Calculated properties

Task: estimate the r2SCAN+SOC result for n-type carriers in Cu2InBS4 [I-4].
Answer: 600 K Seebeck coefficient when doped to 1e+18 carriers per cubic centimeter -402 uV/K, 600 K Seebeck coefficient when doped to 1e+19 carriers per cubic centimeter -214 uV/K and 600 K Seebeck coefficient when doped to 1e+20 carriers per cubic centimeter -87 uV/K

Q: What does r2SCAN+SOC give for n-type carriers in Si2Te [Cmcm] (remark: The undoped crystal's own electrons and holes change the coefficient by 10 μV/K or more up to 10²⁰ per cm³ at 300 K, up to 10²⁰ at 600 K and up to 10²¹ at 900 K, and the second set's often at heavier doping and lower temperature too. Those values, of which some even have their sign reversed, hang on the overlap, and on giving electrons and holes the same relaxation time. r2SCAN can close a real gap. HSE06 gives these bands a gap of 0.05 eV)?
A: The 600 K Seebeck coefficient when doped to 1e+18 carriers per cubic centimeter is -10 uV/K, the 600 K Seebeck coefficient when doped to 1e+19 carriers per cubic centimeter is -13 uV/K, the 600 K Seebeck coefficient when doped to 1e+20 carriers per cubic centimeter is -41 uV/K and the 600 K Seebeck coefficient when doped to 1e+21 carriers per cubic centimeter is -82 uV/K.

Q: What does HSE06+SOC give for free holes in U2SiO8·2H2O [Fddd]?
A: The 600 K Seebeck coefficient when doped to 1e+18 carriers per cubic centimeter is 673 uV/K, the 600 K Seebeck coefficient when doped to 1e+19 carriers per cubic centimeter is 475 uV/K, the 600 K Seebeck coefficient when doped to 1e+20 carriers per cubic centimeter is 282 uV/K and the 600 K Seebeck coefficient when doped to 1e+21 carriers per cubic centimeter is 105 uV/K.

Task: estimate the r2SCAN+SOC result for n-type carriers in Ca4Cu3Zn2P5 (calcium copper zinc phosphide) [P63/mmc] (remark: The undoped crystal's own electrons and holes change the coefficient by 10 μV/K or more up to 10¹⁹ per cm³ at 300 K, up to 10²⁰ at 600 K and up to 10²⁰ at 900 K, and the second set's often at heavier doping and lower temperature too. Those values, of which some even have their sign reversed, hang on the gap, and on giving electrons and holes the same relaxation time. r2SCAN usually makes a gap too narrow. HSE06 gives these bands a gap of 0.59 eV).
Answer: 600 K Seebeck coefficient when doped to 1e+18 carriers per cubic centimeter 63 uV/K, 600 K Seebeck coefficient when doped to 1e+19 carriers per cubic centimeter 36 uV/K, 600 K Seebeck coefficient when doped to 1e+20 carriers per cubic centimeter -168 uV/K and 600 K Seebeck coefficient when doped to 1e+21 carriers per cubic centimeter -117 uV/K

Task: estimate the r2SCAN+SOC result for electrons in monoclinic ScOF [P21/c].
Answer: 600 K Seebeck coefficient when doped to 1e+18 carriers per cubic centimeter -810 uV/K, 600 K Seebeck coefficient when doped to 1e+19 carriers per cubic centimeter -612 uV/K, 600 K Seebeck coefficient when doped to 1e+20 carriers per cubic centimeter -415 uV/K and 600 K Seebeck coefficient when doped to 1e+21 carriers per cubic centimeter -228 uV/K

Q: What does HSE06+SOC give for free holes in CuMg2GaS4 (copper magnesium gallium sulfide) [I-42m]?
A: The 600 K Seebeck coefficient when doped to 1e+18 carriers per cubic centimeter is 782 uV/K, the 600 K Seebeck coefficient when doped to 1e+19 carriers per cubic centimeter is 584 uV/K, the 600 K Seebeck coefficient when doped to 1e+20 carriers per cubic centimeter is 388 uV/K and the 600 K Seebeck coefficient when doped to 1e+21 carriers per cubic centimeter is 206 uV/K.

Q: What does r2SCAN+SOC give for free holes in LiMoS2 (lithium molybdenum sulfide) [P-1] (remark: The undoped crystal's own electrons and holes change the coefficient by 10 μV/K or more up to 10¹⁹ per cm³ at 900 K, and the second set's often at heavier doping and lower temperature too. Those values hang on the gap, and on giving electrons and holes the same relaxation time. r2SCAN usually makes a gap too narrow. HSE06 gives these bands a gap of 1.59 eV)?
A: The 600 K Seebeck coefficient when doped to 1e+18 carriers per cubic centimeter is 790 uV/K, the 600 K Seebeck coefficient when doped to 1e+19 carriers per cubic centimeter is 592 uV/K, the 600 K Seebeck coefficient when doped to 1e+20 carriers per cubic centimeter is 394 uV/K and the 600 K Seebeck coefficient when doped to 1e+21 carriers per cubic centimeter is 193 uV/K.

Task: estimate the r2SCAN+SOC result for n-type carriers in NbO(PO4) [Pna21].
Answer: 600 K Seebeck coefficient when doped to 1e+18 carriers per cubic centimeter -720 uV/K, 600 K Seebeck coefficient when doped to 1e+19 carriers per cubic centimeter -521 uV/K, 600 K Seebeck coefficient when doped to 1e+20 carriers per cubic centimeter -322 uV/K and 600 K Seebeck coefficient when doped to 1e+21 carriers per cubic centimeter -113 uV/K

Task: estimate the HSE06+SOC result for n-type carriers in Sr3P14 (strontium phosphide) [P21/c].
Answer: 600 K Seebeck coefficient when doped to 1e+18 carriers per cubic centimeter -704 uV/K, 600 K Seebeck coefficient when doped to 1e+19 carriers per cubic centimeter -506 uV/K, 600 K Seebeck coefficient when doped to 1e+20 carriers per cubic centimeter -309 uV/K and 600 K Seebeck coefficient when doped to 1e+21 carriers per cubic centimeter -123 uV/K

Task: estimate the r2SCAN+SOC result for electrons in NaAlF4 [Cmcm].
Answer: 600 K Seebeck coefficient when doped to 1e+18 carriers per cubic centimeter -513 uV/K, 600 K Seebeck coefficient when doped to 1e+19 carriers per cubic centimeter -317 uV/K and 600 K Seebeck coefficient when doped to 1e+20 carriers per cubic centimeter -138 uV/K

Q: What does HSE06+SOC give for free holes in CaZn(AsO4)F [C2/c]?
A: The 600 K Seebeck coefficient when doped to 1e+18 carriers per cubic centimeter is 782 uV/K, the 600 K Seebeck coefficient when doped to 1e+19 carriers per cubic centimeter is 584 uV/K, the 600 K Seebeck coefficient when doped to 1e+20 carriers per cubic centimeter is 386 uV/K and the 600 K Seebeck coefficient when doped to 1e+21 carriers per cubic centimeter is 192 uV/K.

Task: estimate the HSE06+SOC result for n-type carriers in defect chalcopyrite HgGa2S4.
Answer: 600 K Seebeck coefficient when doped to 1e+18 carriers per cubic centimeter -392 uV/K, 600 K Seebeck coefficient when doped to 1e+19 carriers per cubic centimeter -203 uV/K and 600 K Seebeck coefficient when doped to 1e+20 carriers per cubic centimeter -67 uV/K

Q: What does r2SCAN+SOC give for free holes in cubic Na3PSe4?
A: The 600 K Seebeck coefficient when doped to 1e+18 carriers per cubic centimeter is 642 uV/K, the 600 K Seebeck coefficient when doped to 1e+19 carriers per cubic centimeter is 444 uV/K, the 600 K Seebeck coefficient when doped to 1e+20 carriers per cubic centimeter is 253 uV/K and the 600 K Seebeck coefficient when doped to 1e+21 carriers per cubic centimeter is 105 uV/K.

Q: What does HSE06+SOC give for n-type carriers in Ag6SiO4(SeO4) [I41/amd]?
A: The 600 K Seebeck coefficient when doped to 1e+18 carriers per cubic centimeter is -513 uV/K, the 600 K Seebeck coefficient when doped to 1e+19 carriers per cubic centimeter is -318 uV/K and the 600 K Seebeck coefficient when doped to 1e+20 carriers per cubic centimeter is -138 uV/K.

Task: estimate the r2SCAN+SOC result for holes in Sr2Ti7O16 [R-3].
Answer: 600 K Seebeck coefficient when doped to 1e+18 carriers per cubic centimeter 799 uV/K, 600 K Seebeck coefficient when doped to 1e+19 carriers per cubic centimeter 600 uV/K, 600 K Seebeck coefficient when doped to 1e+20 carriers per cubic centimeter 403 uV/K and 600 K Seebeck coefficient when doped to 1e+21 carriers per cubic centimeter 209 uV/K

Task: estimate the r2SCAN+SOC result for electrons in Cu2In2TeS3 [C2] (remark: The undoped crystal's own electrons and holes change the coefficient by 10 μV/K or more up to 10¹⁸ per cm³ at 600 K and up to 10¹⁹ at 900 K, and the second set's often at heavier doping and lower temperature too. Those values hang on the gap, and on giving electrons and holes the same relaxation time. r2SCAN usually makes a gap too narrow. HSE06 gives these bands a gap of 1.01 eV).
Answer: 600 K Seebeck coefficient when doped to 1e+18 carriers per cubic centimeter -223 uV/K, 600 K Seebeck coefficient when doped to 1e+19 carriers per cubic centimeter -124 uV/K and 600 K Seebeck coefficient when doped to 1e+20 carriers per cubic centimeter -49 uV/K

Q: What does r2SCAN+SOC give for n-type carriers in Mg2ZrSnO6 (magnesium zirconium tin oxide) [R3]?
A: The 600 K Seebeck coefficient when doped to 1e+18 carriers per cubic centimeter is -630 uV/K, the 600 K Seebeck coefficient when doped to 1e+19 carriers per cubic centimeter is -435 uV/K, the 600 K Seebeck coefficient when doped to 1e+20 carriers per cubic centimeter is -262 uV/K and the 600 K Seebeck coefficient when doped to 1e+21 carriers per cubic centimeter is -125 uV/K.

Q: What does r2SCAN+SOC give for electrons in Ba2ZnMoO6 [Fm-3m]?
A: The 600 K Seebeck coefficient when doped to 1e+18 carriers per cubic centimeter is -742 uV/K, the 600 K Seebeck coefficient when doped to 1e+19 carriers per cubic centimeter is -544 uV/K, the 600 K Seebeck coefficient when doped to 1e+20 carriers per cubic centimeter is -346 uV/K and the 600 K Seebeck coefficient when doped to 1e+21 carriers per cubic centimeter is -159 uV/K.

Task: estimate the HSE06+SOC result for free holes in Ag2MgSnS4 (silver magnesium tin sulfide) [P-42m].
Answer: 600 K Seebeck coefficient when doped to 1e+18 carriers per cubic centimeter 703 uV/K, 600 K Seebeck coefficient when doped to 1e+19 carriers per cubic centimeter 505 uV/K, 600 K Seebeck coefficient when doped to 1e+20 carriers per cubic centimeter 312 uV/K and 600 K Seebeck coefficient when doped to 1e+21 carriers per cubic centimeter 150 uV/K

Q: What does HSE06+SOC give for free holes in perovskite BaSnO3?
A: The 600 K Seebeck coefficient when doped to 1e+18 carriers per cubic centimeter is 812 uV/K, the 600 K Seebeck coefficient when doped to 1e+19 carriers per cubic centimeter is 614 uV/K, the 600 K Seebeck coefficient when doped to 1e+20 carriers per cubic centimeter is 416 uV/K and the 600 K Seebeck coefficient when doped to 1e+21 carriers per cubic centimeter is 223 uV/K.

Task: estimate the r2SCAN+SOC result for free holes in Sc2GeS4 [Pnma].
Answer: 600 K Seebeck coefficient when doped to 1e+18 carriers per cubic centimeter 549 uV/K, 600 K Seebeck coefficient when doped to 1e+19 carriers per cubic centimeter 354 uV/K, 600 K Seebeck coefficient when doped to 1e+20 carriers per cubic centimeter 177 uV/K and 600 K Seebeck coefficient when doped to 1e+21 carriers per cubic centimeter 67 uV/K

Task: estimate the HSE06+SOC result for free holes in C12H12F4O8Zn [P-1] (remark: The holes are so heavy that they may hop rather than move in bands, which the calculation assumes).
Answer: 600 K Seebeck coefficient when doped to 1e+18 carriers per cubic centimeter 741 uV/K, 600 K Seebeck coefficient when doped to 1e+19 carriers per cubic centimeter 543 uV/K, 600 K Seebeck coefficient when doped to 1e+20 carriers per cubic centimeter 344 uV/K and 600 K Seebeck coefficient when doped to 1e+21 carriers per cubic centimeter 132 uV/K

Task: estimate the HSE06+SOC result for free holes in CaS2O3·6H2O [P-1] (remark: The holes are so heavy that they may hop rather than move in bands, which the calculation assumes).
Answer: 600 K Seebeck coefficient when doped to 1e+18 carriers per cubic centimeter 813 uV/K, 600 K Seebeck coefficient when doped to 1e+19 carriers per cubic centimeter 615 uV/K, 600 K Seebeck coefficient when doped to 1e+20 carriers per cubic centimeter 416 uV/K and 600 K Seebeck coefficient when doped to 1e+21 carriers per cubic centimeter 213 uV/K

Task: estimate the HSE06+SOC result for free holes in ZnGa2GeN4 [I-42m].
Answer: 600 K Seebeck coefficient when doped to 1e+18 carriers per cubic centimeter 714 uV/K, 600 K Seebeck coefficient when doped to 1e+19 carriers per cubic centimeter 516 uV/K, 600 K Seebeck coefficient when doped to 1e+20 carriers per cubic centimeter 323 uV/K and 600 K Seebeck coefficient when doped to 1e+21 carriers per cubic centimeter 151 uV/K